Computed values

At the scalar-relativistic LDA level, an isolated neutral H–Ru atom pair (zero of energy at infinitely separated atoms, lowest electronic state obtained) (remark: not checked against measurements) shows an interaction potential at an internuclear distance of 0.05 Å of 8339.1 eV, an interaction potential at an internuclear distance of 0.07 Å of 5215.2 eV, an interaction potential at an internuclear distance of 0.1 Å of 3045.6 eV, an interaction potential at an internuclear distance of 0.125 Å of 2108.6 eV, an interaction potential at an internuclear distance of 0.15 Å of 1529.2 eV and an interaction potential at an internuclear distance of 0.2 Å of 894.1 eV.
According to scalar-relativistic MP2, an isolated neutral Ba–Lu atom pair (zero of energy at infinitely separated atoms, lowest electronic state obtained) (remark: not checked against measurements) has an interaction potential at an internuclear distance of 1.2 Å of 131.1 eV, an interaction potential at an internuclear distance of 1.3 Å of 88.73 eV, an interaction potential at an internuclear distance of 1.4 Å of 60.26 eV, an interaction potential at an internuclear distance of 1.5 Å of 41.32 eV, an interaction potential at an internuclear distance of 1.6 Å of 28.61 eV and an interaction potential at an internuclear distance of 1.8 Å of 13.81 eV.
According to scalar-relativistic Hartree-Fock, an isolated neutral Br–Bi atom pair (zero of energy at infinitely separated atoms, lowest electronic state obtained) (remark: not checked against measurements; lacks spin-orbit coupling, which matters here) has an interaction potential at an internuclear distance of 1.8 Å of 10.09 eV, an interaction potential at an internuclear distance of 2 Å of 3.275 eV, an interaction potential at an internuclear distance of 2.2 Å of 0.190 eV and an interaction potential at an internuclear distance of 2.4 Å of -1.026 eV.
At the scalar-relativistic CCSD(T) level, an isolated pair of neutral As and In atoms (lowest electronic state found, relative to the separate atoms) (remark: not checked against measurements) shows an interaction potential at an internuclear distance of 2.2 Å of -0.772 eV and an interaction potential at an internuclear distance of 2.4 Å of -1.344 eV.
According to scalar-relativistic r²SCAN, an isolated neutral Br–Sr atom pair (zero of energy at infinitely separated atoms, lowest electronic state obtained) (remark: not checked against measurements) has an interaction potential at an internuclear distance of 1.3 Å of 58.67 eV, an interaction potential at an internuclear distance of 1.4 Å of 40.90 eV, an interaction potential at an internuclear distance of 1.5 Å of 28.19 eV, an interaction potential at an internuclear distance of 1.6 Å of 18.76 eV, an interaction potential at an internuclear distance of 1.8 Å of 7.064 eV and an interaction potential at an internuclear distance of 2 Å of 0.946 eV.
According to scalar-relativistic MP2, an isolated neutral Nb–Bi atom pair (zero of energy at infinitely separated atoms, lowest electronic state obtained) (remark: not checked against measurements; lacks spin-orbit coupling, which matters here) has an interaction potential at an internuclear distance of 2 Å of 2.385 eV, an interaction potential at an internuclear distance of 2.2 Å of -1.172 eV and an interaction potential at an internuclear distance of 2.4 Å of -2.406 eV.
At the scalar-relativistic LDA level, an isolated neutral H–Nb atom pair (zero of energy at infinitely separated atoms, lowest electronic state obtained) (remark: not checked against measurements) shows an interaction potential at an internuclear distance of 1.2 Å of 0.645 eV, an interaction potential at an internuclear distance of 1.3 Å of -0.966 eV and an interaction potential at an internuclear distance of 1.4 Å of -1.993 eV.
At the scalar-relativistic CCSD(T) level, an isolated neutral Zr–Cd atom pair (zero of energy at infinitely separated atoms, lowest electronic state obtained) (remark: not checked against measurements) shows an interaction potential at an internuclear distance of 0.45 Å of 3807.3 eV, an interaction potential at an internuclear distance of 0.5 Å of 2787.4 eV, an interaction potential at an internuclear distance of 0.6 Å of 1603.1 eV, an interaction potential at an internuclear distance of 0.7 Å of 957.7 eV, an interaction potential at an internuclear distance of 0.8 Å of 569.1 eV and an interaction potential at an internuclear distance of 0.9 Å of 344.4 eV.
According to scalar-relativistic CCSD(T), an isolated neutral Mo–I atom pair (zero of energy at infinitely separated atoms, lowest electronic state obtained) (remark: not checked against measurements) has an interaction potential at an internuclear distance of 1.4 Å of 55.53 eV, an interaction potential at an internuclear distance of 1.5 Å of 36.62 eV, an interaction potential at an internuclear distance of 1.6 Å of 23.86 eV, an interaction potential at an internuclear distance of 1.8 Å of 9.098 eV, an interaction potential at an internuclear distance of 2 Å of 2.035 eV and an interaction potential at an internuclear distance of 2.2 Å of -1.167 eV.
At the scalar-relativistic r²SCAN level, an isolated neutral Be–Tc atom pair (zero of energy at infinitely separated atoms, lowest electronic state obtained) (remark: not checked against measurements; r2SCAN's free Tc atom has a configuration that isn't the lowest in CCSD(T)) shows an interaction potential at an internuclear distance of 0.7 Å of 133.1 eV, an interaction potential at an internuclear distance of 0.8 Å of 80.67 eV, an interaction potential at an internuclear distance of 0.9 Å of 48.81 eV, an interaction potential at an internuclear distance of 1 Å of 29.75 eV, an interaction potential at an internuclear distance of 1.1 Å of 18.22 eV and an interaction potential at an internuclear distance of 1.2 Å of 10.90 eV.
According to scalar-relativistic r²SCAN, an isolated pair of neutral Sb atoms (lowest electronic state found, relative to the separate atoms) (remark: not checked against measurements) has an interaction potential at an internuclear distance of 1.4 Å of 54.24 eV, an interaction potential at an internuclear distance of 1.5 Å of 35.77 eV, an interaction potential at an internuclear distance of 1.6 Å of 23.18 eV, an interaction potential at an internuclear distance of 1.8 Å of 8.402 eV, an interaction potential at an internuclear distance of 2 Å of 1.360 eV and an interaction potential at an internuclear distance of 2.2 Å of -1.701 eV.
At the scalar-relativistic ωB97M-V level, an isolated neutral C–Ti atom pair (zero of energy at infinitely separated atoms, lowest electronic state obtained) (remark: not checked against measurements) shows an interaction potential at an internuclear distance of 0.1 Å of 9694.9 eV, an interaction potential at an internuclear distance of 0.125 Å of 6805.3 eV, an interaction potential at an internuclear distance of 0.15 Å of 5017.1 eV, an interaction potential at an internuclear distance of 0.2 Å of 2954.1 eV, an interaction potential at an internuclear distance of 0.25 Å of 1851.3 eV and an interaction potential at an internuclear distance of 0.3 Å of 1220.5 eV.
At the scalar-relativistic r²SCAN level, an isolated neutral Mg–Zn atom pair (zero of energy at infinitely separated atoms, lowest electronic state obtained) (remark: not checked against measurements) shows an interaction potential at an internuclear distance of 0.2 Å of 6885.1 eV, an interaction potential at an internuclear distance of 0.25 Å of 4387.0 eV, an interaction potential at an internuclear distance of 0.3 Å of 2868.9 eV, an interaction potential at an internuclear distance of 0.35 Å of 1940.6 eV, an interaction potential at an internuclear distance of 0.4 Å of 1355.8 eV and an interaction potential at an internuclear distance of 0.45 Å of 973.1 eV.
At the scalar-relativistic PBE0 level, an isolated neutral Se–W atom pair (zero of energy at infinitely separated atoms, lowest electronic state obtained) (remark: not checked against measurements; lacks spin-orbit coupling, which matters here) shows an interaction potential at an internuclear distance of 1 Å of 195.1 eV, an interaction potential at an internuclear distance of 1.1 Å of 124.3 eV, an interaction potential at an internuclear distance of 1.2 Å of 80.31 eV, an interaction potential at an internuclear distance of 1.3 Å of 51.09 eV, an interaction potential at an internuclear distance of 1.4 Å of 31.13 eV and an interaction potential at an internuclear distance of 1.5 Å of 18.06 eV.
According to scalar-relativistic CCSD(T), an isolated neutral Cr–Ga atom pair (zero of energy at infinitely separated atoms, lowest electronic state obtained) (remark: not checked against measurements; less sure, as one determinant describes the pair poorly) has an interaction potential at an internuclear distance of 1.2 Å of 39.97 eV.
At the scalar-relativistic PBE0 level, an isolated pair of neutral S and Tc atoms (lowest electronic state found, relative to the separate atoms) (remark: not checked against measurements) shows an interaction potential at an internuclear distance of 0.6 Å of 727.4 eV, an interaction potential at an internuclear distance of 0.7 Å of 444.3 eV, an interaction potential at an internuclear distance of 0.8 Å of 277.3 eV, an interaction potential at an internuclear distance of 0.9 Å of 171.6 eV, an interaction potential at an internuclear distance of 1 Å of 104.8 eV and an interaction potential at an internuclear distance of 1.1 Å of 64.52 eV.
According to scalar-relativistic r²SCAN, an isolated neutral K–Y atom pair (zero of energy at infinitely separated atoms, lowest electronic state obtained) (remark: not checked against measurements) has an interaction potential at an internuclear distance of 2 Å of 4.219 eV, an interaction potential at an internuclear distance of 2.2 Å of 2.112 eV, an interaction potential at an internuclear distance of 2.4 Å of 1.016 eV, an interaction potential at an internuclear distance of 2.6 Å of 0.399 eV, an interaction potential at an internuclear distance of 2.8 Å of 0.033 eV and an interaction potential at an internuclear distance of 3 Å of -0.174 eV.
According to scalar-relativistic MP2, an isolated neutral Kr–Lu atom pair (zero of energy at infinitely separated atoms, lowest electronic state obtained) (remark: not checked against measurements; less sure, as one determinant describes the pair poorly) has an interaction potential at an internuclear distance of 3 Å of 0.399 eV, an interaction potential at an internuclear distance of 3.25 Å of 0.187 eV and an interaction potential at an internuclear distance of 3.5 Å of 0.092 eV.
According to scalar-relativistic Hartree-Fock, an isolated neutral H–Ca atom pair (zero of energy at infinitely separated atoms, lowest electronic state obtained) (remark: not checked against measurements) has an interaction potential at an internuclear distance of 0.05 Å of 4122.3 eV, an interaction potential at an internuclear distance of 0.07 Å of 2640.2 eV, an interaction potential at an internuclear distance of 0.1 Å of 1581.6 eV, an interaction potential at an internuclear distance of 0.125 Å of 1122.0 eV, an interaction potential at an internuclear distance of 0.15 Å of 838.6 eV and an interaction potential at an internuclear distance of 0.2 Å of 521.6 eV.
At the scalar-relativistic ωB97M-V level, an isolated pair of neutral Zn and Pt atoms (lowest electronic state found, relative to the separate atoms) (remark: not checked against measurements) shows an interaction potential at an internuclear distance of 0.8 Å of 467.3 eV and an interaction potential at an internuclear distance of 0.9 Å of 282.9 eV.
According to scalar-relativistic CCSD(T), an isolated pair of neutral Cl and Sc atoms (lowest electronic state found, relative to the separate atoms) (remark: not checked against measurements) has an interaction potential at an internuclear distance of 1 Å of 79.70 eV, an interaction potential at an internuclear distance of 1.1 Å of 53.14 eV, an interaction potential at an internuclear distance of 1.2 Å of 35.64 eV, an interaction potential at an internuclear distance of 1.3 Å of 22.79 eV, an interaction potential at an internuclear distance of 1.4 Å of 13.91 eV and an interaction potential at an internuclear distance of 1.5 Å of 7.662 eV.
According to scalar-relativistic CCSD(T), an isolated neutral Cr–Zr atom pair (zero of energy at infinitely separated atoms, lowest electronic state obtained) (remark: not checked against measurements) has an interaction potential at an internuclear distance of 0.35 Å of 4394.5 eV, an interaction potential at an internuclear distance of 0.4 Å of 3036.9 eV, an interaction potential at an internuclear distance of 0.45 Å of 2180.1 eV, an interaction potential at an internuclear distance of 0.5 Å of 1599.6 eV, an interaction potential at an internuclear distance of 0.6 Å of 903.2 eV and an interaction potential at an internuclear distance of 0.7 Å of 526.2 eV.
According to scalar-relativistic ωB97M-V, an isolated neutral Na–Rh atom pair (zero of energy at infinitely separated atoms, lowest electronic state obtained) (remark: not checked against measurements) has an interaction potential at an internuclear distance of 0.2 Å of 9177.6 eV, an interaction potential at an internuclear distance of 0.25 Å of 5640.1 eV, an interaction potential at an internuclear distance of 0.3 Å of 3678.2 eV, an interaction potential at an internuclear distance of 0.35 Å of 2533.8 eV, an interaction potential at an internuclear distance of 0.4 Å of 1820.6 eV and an interaction potential at an internuclear distance of 0.45 Å of 1327.6 eV.
At the scalar-relativistic Hartree-Fock level, an isolated pair of neutral S and Rb atoms (lowest electronic state found, relative to the separate atoms) (remark: not checked against measurements) shows an interaction potential at an internuclear distance of 0.2 Å of 10966.2 eV, an interaction potential at an internuclear distance of 0.25 Å of 6729.6 eV, an interaction potential at an internuclear distance of 0.3 Å of 4383.5 eV, an interaction potential at an internuclear distance of 0.35 Å of 3019.9 eV, an interaction potential at an internuclear distance of 0.4 Å of 2181.7 eV and an interaction potential at an internuclear distance of 0.45 Å of 1613.6 eV.